When the gas-phase dissociative ionization e⁻ + SnCl2(OtBu) → SnCl(OtBu)⁺ + Cl + 2 e⁻ is calculated with B2GP-PLYP-D3(BJ)//ωB97X-D3(BJ) (remark: not checked against measurements), the thermochemical threshold energy at 0 K is 10.80 eV. When the gas-phase ion-pair formation e⁻ + GaH2(OEt) → GaH(OEt)⁺ + H⁻ + e⁻ is calculated with CCSD(T)//ωB97X-D3(BJ) (remark: not checked against measurements), the thermochemical threshold energy at 0 K is 9.59 eV. We ran B2GP-PLYP-D3(BJ)//ωB97X-D3(BJ) on Br atom elimination from CHBrI upon gas-phase electron capture to leave the CHI⁻ anion (remark: not checked against measurements) and found that its thermochemical threshold energy at 0 K is 1.39 eV. We ran r2SCAN-D4//ωB97X-D3(BJ) on the gas-phase dissociative ionization e⁻ + Nb(OEt)4 → Nb(OEt)3⁺ + OEt + 2 e⁻ (remark: not checked against measurements; a structure keeps a stray imaginary mode) and found that its thermochemical threshold energy at 0 K is 9.18 eV. When the gas-phase ion-pair formation e⁻ + AlCl2(dmae) → AlCl(dmae)⁺ + Cl⁻ + e⁻ (dmae: 2-dimethylaminoethoxo) is calculated with PBE0-D3(BJ)//ωB97X-D3(BJ) (remark: not checked against measurements), the thermochemical threshold energy at 0 K is 7.42 eV. We ran B2GP-PLYP-D3(BJ)//ωB97X-D3(BJ) on the gas-phase DI channel e⁻ + OsO₂F₂ → 2e⁻ + OsOF₂⁺ + O (remark: not checked against measurements) and found that its thermochemical threshold energy at 0 K is 14.80 eV. When the gas-phase dissociative electron attachment e⁻ + RuCpH → RuCp⁻ + H is calculated with r2SCAN-D4//ωB97X-D3(BJ) (remark: not checked against measurements; a ground state's spin is unsure), the thermochemical threshold energy at 0 K is 2.55 eV. When the SiCl₃⁻ + GeH₃⁺ ion-pair channel of gas-phase Si(GeH₃)Cl₃ under electron impact is calculated with r2SCAN-D4//ωB97X-D3(BJ) (remark: not checked against measurements), the thermochemical threshold energy at 0 K is 8.41 eV. When dissociative electron ionisation of an isolated MnCl(CO) molecule into MnCl⁺, neutral CO and 2 outgoing electrons is calculated with B2GP-PLYP-D3(BJ)//ωB97X-D3(BJ) (remark: not checked against measurements; spin-contaminated), the thermochemical threshold energy at 0 K is 8.14 eV. We ran r2SCAN-D4//ωB97X-D3(BJ) on the reaction RhCl(PF₃)₂(g) + e⁻ → RhCl(PF₃)(g) + PF₃⁻(g) (remark: not checked against measurements; a ground state's spin is unsure) and found that its thermochemical threshold energy at 0 K is 2.42 eV. When the gas-phase electron-impact dissociative ionization MgBr(NH₂) + e⁻ → Br⁺ + Mg(NH₂) + 2e⁻ is calculated with PBE0-D3(BJ)//ωB97X-D3(BJ) (remark: not checked against measurements), the thermochemical threshold energy at 0 K is 15.89 eV. When the gas-phase electron-impact dissociative ionization AsO(OH)₂ + e⁻ → O⁺ + As(OH)₂ + 2e⁻ is calculated with ωB97M-V//ωB97X-D3(BJ) (remark: not checked against measurements), the thermochemical threshold energy at 0 K is 17.31 eV. We ran PBE0-D3(BJ)//ωB97X-D3(BJ) on the electron-impact fragmentation of VCl₃(SH) gas into the cation VCl₂(SH)⁺ and the atomic anion Cl⁻ (remark: not checked against measurements; the double hybrid and the other functionals disagree) and found that its thermochemical threshold energy at 0 K is 8.59 eV. We ran B2GP-PLYP-D3(BJ)//ωB97X-D3(BJ) on the gas-phase dissociative electron attachment e⁻ + APTES → CH3CH2OSi(OCH2CH3)CH2CH2CH2NH2⁻ + OEt (parent molecule: (3-aminopropyl)triethoxysilane) (remark: not checked against measurements; a structure keeps a stray imaginary mode) and found that its thermochemical threshold energy at 0 K is 3.98 eV. We ran ωB97M-V//ωB97X-D3(BJ) on the gas-phase DI channel e⁻ + HfF₂(OH)₂ → 2e⁻ + HfF(OH)₂⁺ + F (remark: not checked against measurements) and found that its thermochemical threshold energy at 0 K is 13.82 eV. When the reaction GaCl(OH₂)(g) + e⁻ → Ga(OH₂)(g) + Cl⁻(g) is calculated with r2SCAN-D4//ωB97X-D3(BJ) (remark: not checked against measurements), the thermochemical threshold energy at 0 K is 1.31 eV. We ran r2SCAN-D4//ωB97X-D3(BJ) on the gas-phase dissociative electron attachment e⁻ + EtOH → CH2OH + CH3⁻ (parent molecule: ethanol) (remark: not checked against measurements) and found that its thermochemical threshold energy at 0 K is 3.45 eV. When the gas-phase dissociative ionization e⁻ + SnH2(NMe3) → SnH(NMe3)⁺ + H + 2 e⁻ is calculated with B2GP-PLYP-D3(BJ)//ωB97X-D3(BJ) (remark: not checked against measurements), the thermochemical threshold energy at 0 K is 8.45 eV. When the gas-phase dissociative electron attachment e⁻ + HfCp(NMe2)2 → Hf(NMe2)2 + Cp⁻ is calculated with B2GP-PLYP-D3(BJ)//ωB97X-D3(BJ) (remark: not checked against measurements), the thermochemical threshold energy at 0 K is 2.48 eV. When the gas-phase dissociative ionization e⁻ + SiH2ClI → SiH2I⁺ + Cl + 2 e⁻ is calculated with PBE0-D3(BJ)//ωB97X-D3(BJ) (remark: not checked against measurements), the thermochemical threshold energy at 0 K is 12.22 eV. We ran ωB97M-V//ωB97X-D3(BJ) on the gas-phase dissociative ionization e⁻ + AlCl(NEt2) → Al(NEt2) + Cl⁺ + 2 e⁻ (remark: not checked against measurements) and found that its thermochemical threshold energy at 0 K is 16.19 eV. When the gas-phase dissociative electron attachment e⁻ + GaCl2(NEt2) → GaCl2⁻ + NEt2 is calculated with ωB97M-V//ωB97X-D3(BJ) (remark: not checked against measurements), the thermochemical threshold energy at 0 K is 0.00 eV. We ran CCSD(T)//ωB97X-D3(BJ) on the gas-phase dissociative ionization e⁻ + AlMe2(NCO) → AlMe2 + NCO⁺ + 2 e⁻ (remark: not checked against measurements) and found that its thermochemical threshold energy at 0 K is 17.18 eV. We ran B2GP-PLYP-D3(BJ)//ωB97X-D3(BJ) on the gas-phase ion-pair formation e⁻ + ZrHCl2 → ZrHCl⁺ + Cl⁻ + e⁻ (remark: not checked against measurements) and found that its thermochemical threshold energy at 0 K is 8.89 eV.